First-principles data

Al3V2 [C2/m]
functional: r²SCAN+SOC
volume: 14.3 Å³/atom

Ge2Si [Imm2]
functional: MS2
calculated smallest direct gap: 1.364 eV

Zn2AgMg [I4/mmm]
functional: PET-MAD-S 1.6 (machine-learned potential)
volume: 16.0 Å³/atom

HgMnIn2F6 [Fm-3m]
functional: PBEsol
hole mass (harmonic mean over directions): 2.254 m_e
largest spin moment on one atom: 2.586 μB

L12 CrPd3 [Pm-3m]
functional: MVS
remark: not the ground state
calculated band gap: 0.00 eV

CdZnBe2S4 [Pm]
functional: optPBE-vdW
formation energy: -0.99 eV/atom

Hf2SSe3 [Pm]
functional: mTASK
hole mass (harmonic mean over directions): 0.335 m_e

Ga2CaSiN4 [I-42m], at 12 GPa
functional: r²SCAN+D3(BJ)
volume: 10.7 Å³/atom

Pt3Ba [R-3m], -3% uniaxial strain along [11-20]
functional: r2SCAN
lowest optical phonon at the zone centre (negative if imaginary): 31.72 cm⁻¹

Ga3AlP3Sb [Cm]
functional: PBEsol
formation energy: -0.33 eV/atom

SnAuCu [I4/mmm]
functional: AM05
density of states within about 0.2 eV of the Fermi level: 0.293 states/eV per atom

AlV2 [Cmcm], +3% biaxial strain in the (010) plane
functional: HSE06
volume: 14.0 Å³/atom